Relaxed structures from a DFT study of CF2 adsorbed on bare monoclinic WO3(001)

They can include metastable forms and reference structures, such as a clean host or a free molecule. Learned potentials proposed many of the starting structures, and made any amorphous part.

A slab (CF2O96W32), relaxed in r2SCAN+rVV10 with the first 64 atoms held:
131
Lattice="10.4162 0 0 -0.0416 10.4161 0 0 0 33" pbc="T T F"
O 4.424 1.112 5
O 9.318 1.441 5.007
O 9.612 6.32 5
O 4.089 6.649 5.007
W 4.149 1.048 6.661
W 9.277 1.123 6.662
O 8.126 4.812 6.746
O 2.88 4.854 6.699
W 4.048 6.331 6.662
W 9.336 6.256 6.661
O 2.897 10.02 6.746
O 8.067 10.062 6.699
O 2.665 2.281 6.782
O 5.561 5.127 6.781
O 7.852 7.489 6.782
O 0.332 10.335 6.781
O 7.856 2.3 7.171
O 0.109 2.528 7.24
O 5.28 2.561 7.194
O 0.368 5.108 7.168
O 2.628 7.508 7.171
O 5.297 7.737 7.24
O 0.051 7.769 7.194
O 5.555 10.316 7.168
W 1.564 3.659 7.407
W 6.673 3.763 7.408
W 6.751 8.867 7.407
W 1.444 8.971 7.408
O 9.296 0.739 8.964
O 3.805 1.02 8.976
O 4.067 5.947 8.964
O 8.992 6.228 8.976
O 1.916 3.687 9.095
O 6.723 4.072 9.104
O 7.103 8.895 9.095
O 1.494 9.28 9.104
W 4.215 0.994 10.665
W 9.344 1.102 10.664
O 0.459 2.131 10.727
O 5.624 2.179 10.667
O 8.207 2.538 10.728
O 0.05 4.708 10.725
W 9.402 6.202 10.665
W 4.115 6.31 10.664
O 5.646 7.339 10.727
O 0.395 7.387 10.667
O 2.978 7.746 10.728
O 5.237 9.916 10.725
O 3.039 2.491 11.233
O 5.211 4.751 11.222
O 2.626 5.152 11.223
O 8.226 7.699 11.233
O -0.018 9.959 11.222
O 7.813 10.36 11.223
W 1.601 3.622 11.293
W 6.707 3.693 11.293
O 7.883 5.107 11.284
W 6.788 8.83 11.293
W 1.478 8.902 11.293
O 2.654 10.315 11.284
O 4.554 1.029 12.857
O 9.432 1.367 12.868
O 9.741 6.237 12.857
O 4.203 6.575 12.868
O 6.758 3.265 12.977
O 1.201 3.601 13.009
O 1.519 8.476 12.979
O 6.364 8.808 12.983
W 9.43 0.914 14.549
O 8.219 9.921 14.503
W 4.195 1.036 14.559
O 2.706 2.137 14.582
O 3.056 4.713 14.568
O 5.733 5.082 14.623
W 4.235 6.15 14.556
W 9.353 6.263 14.554
O 7.882 7.331 14.558
O 0.481 10.28 14.643
O 8.332 4.694 14.691
O 3.088 9.911 14.681
O 7.962 2.085 15.107
O 5.302 2.503 15.071
W 1.535 3.612 15.081
O 0.486 5.098 15.131
O 2.729 7.292 15.1
O 0.069 7.697 15.091
O 0.138 2.443 15.169
W 6.855 3.559 15.187
O 5.309 7.654 15.174
W 1.627 8.762 15.187
W 6.727 8.831 15.16
O 5.651 10.331 15.165
O 9.382 0.518 16.703
O 4.233 5.771 16.708
O 3.781 1.113 16.757
O 9.017 6.247 16.773
O 7.221 8.757 16.821
O 1.976 3.554 16.883
O 6.831 3.847 16.898
O 1.635 9.054 16.898
O 5.399 9.934 18.326
W 9.435 0.842 18.399
W 4.24 0.868 18.404
O 0.44 2.143 18.433
W 4.278 6.085 18.407
W 9.261 6.262 18.48
O 5.661 7.306 18.563
O 8.295 2.32 18.738
W 1.485 3.657 18.747
O 0.354 7.346 18.727
O 5.588 2.091 18.784
O 0.103 4.773 18.818
O 3.066 7.487 18.777
O 2.776 4.971 18.899
O 7.989 10.217 19.04
O 5.368 4.756 19.124
O 8.024 5.003 19.101
W 6.741 8.788 19.135
O 0.2 10.019 19.075
O 2.919 10.143 19.099
O 8.22 7.586 19.198
W 1.633 8.697 19.228
O 3.065 2.287 19.344
W 6.856 3.497 19.252
O 1.624 3.266 20.646
C 2.716 2.464 20.68
O 6.284 8.894 20.755
O 6.903 3.277 20.919
O 1.62 8.499 20.899
F 2.454 1.299 21.281
F 3.732 3.028 21.348

A slab (CF2O96W32), relaxed in r2SCAN+rVV10 with the first 64 atoms held:
131
Lattice="10.4162 0 0 -0.0416 10.4161 0 0 0 33" pbc="T T F"
O 4.424 1.112 5
O 9.318 1.441 5.007
O 9.612 6.32 5
O 4.089 6.649 5.007
W 4.149 1.048 6.661
W 9.277 1.123 6.662
O 8.126 4.812 6.746
O 2.88 4.854 6.699
W 4.048 6.331 6.662
W 9.336 6.256 6.661
O 2.897 10.02 6.746
O 8.067 10.062 6.699
O 2.665 2.281 6.782
O 5.561 5.127 6.781
O 7.852 7.489 6.782
O 0.332 10.335 6.781
O 7.856 2.3 7.171
O 0.109 2.528 7.24
O 5.28 2.561 7.194
O 0.368 5.108 7.168
O 2.628 7.508 7.171
O 5.297 7.737 7.24
O 0.051 7.769 7.194
O 5.555 10.316 7.168
W 1.564 3.659 7.407
W 6.673 3.763 7.408
W 6.751 8.867 7.407
W 1.444 8.971 7.408
O 9.296 0.739 8.964
O 3.805 1.02 8.976
O 4.067 5.947 8.964
O 8.992 6.228 8.976
O 1.916 3.687 9.095
O 6.723 4.072 9.104
O 7.103 8.895 9.095
O 1.494 9.28 9.104
W 4.215 0.994 10.665
W 9.344 1.102 10.664
O 0.459 2.131 10.727
O 5.624 2.179 10.667
O 8.207 2.538 10.728
O 0.05 4.708 10.725
W 9.402 6.202 10.665
W 4.115 6.31 10.664
O 5.646 7.339 10.727
O 0.395 7.387 10.667
O 2.978 7.746 10.728
O 5.237 9.916 10.725
O 3.039 2.491 11.233
O 5.211 4.751 11.222
O 2.626 5.152 11.223
O 8.226 7.699 11.233
O -0.018 9.959 11.222
O 7.813 10.36 11.223
W 1.601 3.622 11.293
W 6.707 3.693 11.293
O 7.883 5.107 11.284
W 6.788 8.83 11.293
W 1.478 8.902 11.293
O 2.654 10.315 11.284
O 4.554 1.029 12.857
O 9.432 1.367 12.868
O 9.741 6.237 12.857
O 4.203 6.575 12.868
O 6.751 3.266 12.978
O 1.228 3.587 13.012
O 1.509 8.477 12.979
O 6.387 8.797 12.988
O 8.241 9.915 14.527
W 9.429 0.931 14.553
W 4.209 1.008 14.563
O 3.076 4.707 14.603
O 5.737 5.09 14.633
W 4.233 6.166 14.56
W 9.372 6.237 14.558
O 7.895 7.316 14.618
O 2.716 2.136 14.655
O 8.338 4.687 14.677
O 3.088 9.904 14.652
O 0.488 10.294 14.659
O 7.957 2.084 15.095
O 5.301 2.5 15.083
W 1.547 3.611 15.095
O 0.512 5.112 15.071
O 2.726 7.296 15.085
O 0.066 7.703 15.109
O 5.669 10.329 15.137
O 0.131 2.463 15.158
W 6.841 3.563 15.181
O 5.313 7.664 15.172
W 1.614 8.767 15.188
W 6.751 8.82 15.17
O 9.412 0.579 16.719
O 4.242 5.819 16.719
O 3.836 0.997 16.751
O 9.161 6.105 16.802
O 7.208 8.774 16.843
O 1.868 3.622 16.926
O 6.843 3.849 16.893
O 1.667 9.062 16.899
W 4.266 0.842 18.416
W 9.456 0.867 18.42
W 4.297 6.113 18.421
O 5.395 9.867 18.45
W 9.331 6.223 18.516
O 0.543 2.084 18.558
O 5.741 7.255 18.617
O 5.662 2.046 18.72
O 8.35 2.352 18.739
O 0.453 7.274 18.694
W 1.826 3.416 18.845
O 3.134 7.532 18.792
O 2.804 4.981 18.926
O 8.012 10.233 19.047
O 5.354 4.72 19.096
O 8.007 5.025 19.073
O 8.332 7.603 19.128
O 0.19 9.963 19.056
O 3.18 2.335 19.207
W 6.848 3.495 19.22
O 0.096 4.716 19.249
W 1.643 8.709 19.233
W 6.8 8.769 19.16
O 2.897 10.187 19.159
C 0.238 4.448 20.617
O 1.284 3.616 20.711
O 6.433 8.823 20.804
O 6.852 3.264 20.886
O 1.606 8.485 20.901
F 9.544 3.9 21.126
F 0.426 5.611 21.273

A slab (CF2O96W32, net moment 1.1 μB), relaxed in r2SCAN+rVV10 with the first 64 atoms held:
131
Lattice="10.4162 0 0 -0.0416 10.4161 0 0 0 33" pbc="T T F"
O 4.424 1.112 5
O 9.318 1.441 5.007
O 9.612 6.32 5
O 4.089 6.649 5.007
W 4.149 1.048 6.661
W 9.277 1.123 6.662
O 8.126 4.812 6.746
O 2.88 4.854 6.699
W 4.048 6.331 6.662
W 9.336 6.256 6.661
O 2.897 10.02 6.746
O 8.067 10.062 6.699
O 2.665 2.281 6.782
O 5.561 5.127 6.781
O 7.852 7.489 6.782
O 0.332 10.335 6.781
O 7.856 2.3 7.171
O 0.109 2.528 7.24
O 5.28 2.561 7.194
O 0.368 5.108 7.168
O 2.628 7.508 7.171
O 5.297 7.737 7.24
O 0.051 7.769 7.194
O 5.555 10.316 7.168
W 1.564 3.659 7.407
W 6.673 3.763 7.408
W 6.751 8.867 7.407
W 1.444 8.971 7.408
O 9.296 0.739 8.964
O 3.805 1.02 8.976
O 4.067 5.947 8.964
O 8.992 6.228 8.976
O 1.916 3.687 9.095
O 6.723 4.072 9.104
O 7.103 8.895 9.095
O 1.494 9.28 9.104
W 4.215 0.994 10.665
W 9.344 1.102 10.664
O 0.459 2.131 10.727
O 5.624 2.179 10.667
O 8.207 2.538 10.728
O 0.05 4.708 10.725
W 9.402 6.202 10.665
W 4.115 6.31 10.664
O 5.646 7.339 10.727
O 0.395 7.387 10.667
O 2.978 7.746 10.728
O 5.237 9.916 10.725
O 3.039 2.491 11.233
O 5.211 4.751 11.222
O 2.626 5.152 11.223
O 8.226 7.699 11.233
O -0.018 9.959 11.222
O 7.813 10.36 11.223
W 1.601 3.622 11.293
W 6.707 3.693 11.293
O 7.883 5.107 11.284
W 6.788 8.83 11.293
W 1.478 8.902 11.293
O 2.654 10.315 11.284
O 4.554 1.029 12.857
O 9.432 1.367 12.868
O 9.741 6.237 12.857
O 4.203 6.575 12.868
O 6.756 3.269 12.978
O 1.205 3.603 13.011
O 1.518 8.48 12.979
O 6.369 8.808 12.983
O 8.216 9.931 14.517
W 9.427 0.934 14.553
W 4.205 1.032 14.561
O 2.71 2.142 14.592
O 3.05 4.721 14.582
O 5.722 5.081 14.635
W 4.233 6.171 14.56
W 9.361 6.261 14.555
O 7.888 7.337 14.568
O 8.323 4.703 14.697
O 3.08 9.918 14.689
O 0.472 10.28 14.654
O 7.962 2.095 15.107
O 5.304 2.5 15.074
W 1.548 3.614 15.077
O 0.479 5.094 15.135
O 2.729 7.302 15.1
O 0.072 7.694 15.094
O 0.142 2.443 15.169
W 6.847 3.572 15.194
O 5.314 7.654 15.171
W 1.619 8.775 15.194
W 6.742 8.832 15.166
O 5.646 10.327 15.166
O 9.378 0.529 16.714
O 4.228 5.782 16.72
O 3.78 1.117 16.765
O 9.013 6.255 16.782
O 7.214 8.76 16.835
O 1.976 3.555 16.893
O 6.826 3.85 16.908
O 1.627 9.056 16.908
O 5.383 9.928 18.338
W 9.431 0.848 18.409
W 4.235 0.873 18.411
W 4.272 6.09 18.418
O 0.445 2.136 18.455
W 9.257 6.268 18.486
O 5.664 7.302 18.582
O 8.302 2.337 18.742
W 1.482 3.663 18.741
O 0.36 7.337 18.737
O 5.595 2.087 18.786
O 0.09 4.765 18.806
O 3.071 7.505 18.78
O 2.761 4.991 18.911
O 7.973 10.235 19.046
O 5.356 4.751 19.125
O 8.013 5.019 19.11
W 6.738 8.794 19.139
O 0.184 10.011 19.081
O 2.901 10.161 19.105
W 6.852 3.502 19.249
O 8.228 7.605 19.201
W 1.629 8.703 19.229
O 3.076 2.307 19.344
O 1.629 3.277 20.646
C 2.73 2.491 20.681
O 6.288 8.897 20.761
O 6.898 3.281 20.917
O 1.619 8.506 20.901
F 2.489 1.325 21.291
F 3.744 3.072 21.338

A slab (CF2O96W32), relaxed in r2SCAN+rVV10 with the first 64 atoms held:
131
Lattice="10.4162 0 0 -0.0416 10.4161 0 0 0 33" pbc="T T F"
O 4.424 1.112 5
O 9.318 1.441 5.007
O 9.612 6.32 5
O 4.089 6.649 5.007
W 4.149 1.048 6.661
W 9.277 1.123 6.662
O 8.126 4.812 6.746
O 2.88 4.854 6.699
W 4.048 6.331 6.662
W 9.336 6.256 6.661
O 2.897 10.02 6.746
O 8.067 10.062 6.699
O 2.665 2.281 6.782
O 5.561 5.127 6.781
O 7.852 7.489 6.782
O 0.332 10.335 6.781
O 7.856 2.3 7.171
O 0.109 2.528 7.24
O 5.28 2.561 7.194
O 0.368 5.108 7.168
O 2.628 7.508 7.171
O 5.297 7.737 7.24
O 0.051 7.769 7.194
O 5.555 10.316 7.168
W 1.564 3.659 7.407
W 6.673 3.763 7.408
W 6.751 8.867 7.407
W 1.444 8.971 7.408
O 9.296 0.739 8.964
O 3.805 1.02 8.976
O 4.067 5.947 8.964
O 8.992 6.228 8.976
O 1.916 3.687 9.095
O 6.723 4.072 9.104
O 7.103 8.895 9.095
O 1.494 9.28 9.104
W 4.215 0.994 10.665
W 9.344 1.102 10.664
O 0.459 2.131 10.727
O 5.624 2.179 10.667
O 8.207 2.538 10.728
O 0.05 4.708 10.725
W 9.402 6.202 10.665
W 4.115 6.31 10.664
O 5.646 7.339 10.727
O 0.395 7.387 10.667
O 2.978 7.746 10.728
O 5.237 9.916 10.725
O 3.039 2.491 11.233
O 5.211 4.751 11.222
O 2.626 5.152 11.223
O 8.226 7.699 11.233
O -0.018 9.959 11.222
O 7.813 10.36 11.223
W 1.601 3.622 11.293
W 6.707 3.693 11.293
O 7.883 5.107 11.284
W 6.788 8.83 11.293
W 1.478 8.902 11.293
O 2.654 10.315 11.284
O 4.554 1.029 12.857
O 9.432 1.367 12.868
O 9.741 6.237 12.857
O 4.203 6.575 12.868
O 6.745 3.275 12.978
O 1.236 3.581 13.015
O 1.504 8.485 12.98
O 6.398 8.791 12.988
W 4.253 0.991 14.569
W 9.408 0.975 14.561
O 3.064 4.718 14.627
W 4.213 6.216 14.569
W 9.41 6.226 14.563
O 7.91 7.314 14.648
O 8.235 9.926 14.554
O 2.724 2.135 14.691
O 8.322 4.697 14.69
O 5.71 5.086 14.665
O 3.075 9.913 14.663
O 0.464 10.292 14.691
O 7.951 2.1 15.09
O 5.307 2.487 15.092
W 1.582 3.595 15.081
O 0.501 5.093 15.074
O 2.722 7.313 15.081
O 0.073 7.694 15.117
O 5.666 10.306 15.129
O 0.137 2.458 15.163
W 6.824 3.604 15.192
O 5.322 7.659 15.174
W 1.598 8.809 15.199
W 6.796 8.799 15.183
O 9.398 0.596 16.746
O 4.222 5.834 16.745
O 3.844 0.983 16.767
O 9.161 6.097 16.826
O 1.864 3.623 16.947
O 6.835 3.853 16.913
O 7.203 8.772 16.872
O 1.658 9.068 16.919
W 4.266 0.839 18.429
W 9.45 0.877 18.443
W 4.286 6.118 18.441
W 9.332 6.222 18.534
O 5.379 9.852 18.479
O 0.541 2.077 18.6
O 5.744 7.244 18.649
O 5.667 2.035 18.725
O 8.348 2.368 18.749
O 0.461 7.263 18.703
W 1.829 3.424 18.833
O 3.137 7.555 18.797
O 2.787 5.005 18.963
O 5.336 4.708 19.099
O 7.992 5.04 19.098
O 8.344 7.615 19.141
O 0.172 9.954 19.065
O 7.995 10.248 19.074
O 3.192 2.354 19.197
W 6.841 3.503 19.219
O 0.081 4.701 19.241
W 1.636 8.716 19.232
W 6.804 8.768 19.172
O 2.878 10.209 19.175
C 0.225 4.431 20.613
O 1.284 3.626 20.711
O 6.442 8.812 20.819
O 6.837 3.264 20.886
O 1.599 8.486 20.899
F 9.537 3.863 21.115
F 0.379 5.603 21.266

A slab (CF2O96W32), relaxed in r2SCAN+rVV10 with the first 64 atoms held:
131
Lattice="10.4162 0 0 -0.0416 10.4161 0 0 0 33" pbc="T T F"
O 4.424 1.112 5
O 9.318 1.441 5.007
O 9.612 6.32 5
O 4.089 6.649 5.007
W 4.149 1.048 6.661
W 9.277 1.123 6.662
O 8.126 4.812 6.746
O 2.88 4.854 6.699
W 4.048 6.331 6.662
W 9.336 6.256 6.661
O 2.897 10.02 6.746
O 8.067 10.062 6.699
O 2.665 2.281 6.782
O 5.561 5.127 6.781
O 7.852 7.489 6.782
O 0.332 10.335 6.781
O 7.856 2.3 7.171
O 0.109 2.528 7.24
O 5.28 2.561 7.194
O 0.368 5.108 7.168
O 2.628 7.508 7.171
O 5.297 7.737 7.24
O 0.051 7.769 7.194
O 5.555 10.316 7.168
W 1.564 3.659 7.407
W 6.673 3.763 7.408
W 6.751 8.867 7.407
W 1.444 8.971 7.408
O 9.296 0.739 8.964
O 3.805 1.02 8.976
O 4.067 5.947 8.964
O 8.992 6.228 8.976
O 1.916 3.687 9.095
O 6.723 4.072 9.104
O 7.103 8.895 9.095
O 1.494 9.28 9.104
W 4.215 0.994 10.665
W 9.344 1.102 10.664
O 0.459 2.131 10.727
O 5.624 2.179 10.667
O 8.207 2.538 10.728
O 0.05 4.708 10.725
W 9.402 6.202 10.665
W 4.115 6.31 10.664
O 5.646 7.339 10.727
O 0.395 7.387 10.667
O 2.978 7.746 10.728
O 5.237 9.916 10.725
O 3.039 2.491 11.233
O 5.211 4.751 11.222
O 2.626 5.152 11.223
O 8.226 7.699 11.233
O -0.018 9.959 11.222
O 7.813 10.36 11.223
W 1.601 3.622 11.293
W 6.707 3.693 11.293
O 7.883 5.107 11.284
W 6.788 8.83 11.293
W 1.478 8.902 11.293
O 2.654 10.315 11.284
O 4.554 1.029 12.857
O 9.432 1.367 12.868
O 9.741 6.237 12.857
O 4.203 6.575 12.868
O 6.74 3.281 12.979
O 1.201 3.583 13.016
O 1.507 8.49 12.979
O 6.401 8.79 12.988
W 4.275 0.979 14.574
W 9.401 0.992 14.569
O 3.054 4.723 14.613
W 4.211 6.248 14.577
W 9.414 6.226 14.568
O 7.909 7.323 14.647
O 8.243 9.931 14.582
O 2.724 2.129 14.668
O 8.308 4.704 14.687
O 5.692 5.09 14.693
O 3.076 9.915 14.677
O 0.461 10.3 14.701
W 1.59 3.59 14.972
O 7.949 2.108 15.096
O 5.307 2.486 15.099
O 0.494 5.088 15.086
O 2.72 7.32 15.086
O 0.076 7.697 15.107
O 5.677 10.302 15.109
O 0.14 2.462 15.16
W 6.816 3.621 15.209
O 5.322 7.66 15.188
W 1.588 8.828 15.21
W 6.814 8.795 15.195
O 9.436 0.641 16.778
O 3.875 0.97 16.777
O 4.164 5.808 16.782
O 9.11 6.146 16.787
O 1.915 3.588 16.901
O 6.835 3.869 16.93
O 7.175 8.798 16.893
O 1.641 9.073 16.93
W 4.207 0.92 18.468
W 9.442 0.887 18.482
W 4.254 6.116 18.476
W 9.372 6.173 18.488
O 5.672 7.295 18.634
O 5.381 9.945 18.634
W 1.685 3.564 18.675
O 0.421 7.317 18.737
O 0.461 2.126 18.807
O 5.614 2.116 18.769
O 8.292 2.348 18.755
O 0.2 4.732 18.807
O 3.088 7.544 18.816
O 3.067 2.378 19.08
O 5.37 4.764 19.147
O 2.788 5.001 19.108
O 8.291 7.558 19.109
O 0.172 9.978 19.099
O 8.016 10.231 19.121
O 8.069 4.991 19.153
W 6.799 8.76 19.193
O 2.856 10.209 19.19
W 6.843 3.523 19.255
W 1.623 8.73 19.261
O 6.874 3.277 20.927
O 1.59 8.495 20.934
O 6.49 8.733 20.854
O 1.494 3.537 21.01
F 9.759 3.153 21.365
C 0.562 3.373 21.733
F 0.646 3.396 23.022
